Computed values

Task: estimate the r²SCAN result for In3Ga2P2Sb3 (R3m).
Answer: ΔEf -0.17 eV/atom

Task: estimate the GGA-PBEsol result for hexagonal YScCS (P-6m2).
Answer: ΔEf -1.35 eV/atom

Q: What does OFR2 give for rhombohedral Mg3Nb2O8 (R-3m)?
A: The ΔEf is -2.77 eV/atom.

Q: What does SevenNet-l3i5 (machine-learned potential) give for orthorhombic Cd2Al2O5 (Ima2)?
A: The ΔEf is -2.08 eV/atom.

Q: What does PET-OMat-S (machine-learned potential) give for LaY5Al4 (P4/mmm)?
A: The ΔEf is -0.34 eV/atom.

Task: estimate the LDA result for rhombohedral Sr2IrCu (R3m).
Answer: ΔEf -0.16 eV/atom

Q: What does vdW-DF3-opt2 give for rhombohedral CdHg2Zn2Te5 (R3m)?
A: The ΔEf is -0.24 eV/atom.

Q: What does HSE give for Ti2RuMoC4 (P2/m) (remark: doubtful: it includes the strain energy of another functional's geometry)?
A: The ΔEf is -0.33 eV/atom.

Task: estimate the GGA-PBEsol result for rhombohedral Ba2AuAs (R-3m).
Answer: ΔEf -0.84 eV/atom

Task: estimate the AM05 result for Zr2TaRu6In3 (Cmmm) (remark: doubtful: it includes the strain energy of another functional's geometry).
Answer: ΔEf -0.32 eV/atom

Task: estimate the TM result for tetragonal Pb5S4Se (I4/mmm) (remark: doubtful: it includes the strain energy of another functional's geometry).
Answer: ΔEf -0.59 eV/atom

Task: estimate the LDA result for cubic CoRh7 (Fm-3m) (remark: not the ground state; doubtful).
Answer: ΔEf 0.04 eV/atom

Q: What does r2SCAN+rVV10 give for hexagonal LaPtTe (P-6m2)?
A: The ΔEf is -1.30 eV/atom.

Task: estimate the GGA-PBEsol result for rhombohedral KLi2As (R3m).
Answer: ΔEf -0.57 eV/atom

Task: estimate the SCAN result for Sc2PdSi2 (P4/mbm).
Answer: ΔEf -0.99 eV/atom

Q: What does GGA-PBEsol give for CuCd2GaO4 (I-42m)?
A: The ΔEf is -1.11 eV/atom.

Q: What does GGA-PBEsol give for tetragonal ScTiPtGa (P4mm)?
A: The ΔEf is -0.77 eV/atom.

Task: estimate the r²SCAN result for Y6N3S2O (C2/m).
Answer: ΔEf -2.23 eV/atom

Task: estimate the LDA result for tetragonal Ca4SSe3 (P4/mmm).
Answer: ΔEf -2.28 eV/atom

Task: estimate the LAK result for tetragonal Ag4IrCu (I422) (remark: doubtful: it includes the strain energy of another functional's geometry).
Answer: ΔEf 0.34 eV/atom

Task: estimate the r2SCAN+rVV10 result for monoclinic Cr2Ta2C3 (C2/m).
Answer: ΔEf -0.43 eV/atom

Task: estimate the LDA result for orthorhombic W2PtRu (Amm2) (remark: doubtful: it includes the strain energy of another functional's geometry).
Answer: ΔEf -0.05 eV/atom

Q: What does PET-OMAD-S (machine-learned potential) give for Ag2HgGeSe4 (I-42m)?
A: The ΔEf is -0.03 eV/atom.

Task: estimate the HSE result for hexagonal GaAg3 (P-6m2).
Answer: ΔEf -0.01 eV/atom